Computed values

ordered Ga0.875Al0.125Sb (F-43m, No. 216); HSE06 hybrid DFT; HSE06 conduction-band complexity factor 0.9; effective mass m* of electrons along the axis of smallest mass from the HSE06 hybrid functional 0.07 m₀; HSE06 conduction-band effective mass in the heavy-mass direction 0.07 m₀; smallest HSE06 direct gap between the first and second conduction bands near the band edge 0.03 eV; assured Fermi surface complexity factor for electrons from HSE06 0.9; assured electron density-of-states effective mass (HSE06) 0.06 m₀
PbHg3CdZn4Sn3O16 (P1); HSE06 hybrid DFT; HSE06 conduction-band complexity factor 1; effective mass m* of electrons along the axis of smallest mass from the HSE06 hybrid functional 0.20 m₀; HSE06 conduction-band effective mass in the heavy-mass direction 0.22 m₀; smallest HSE06 direct gap between the first and second conduction bands near the band edge 2.72 eV; assured Fermi surface complexity factor for electrons from HSE06 1; assured electron density-of-states effective mass (HSE06) 0.20 m₀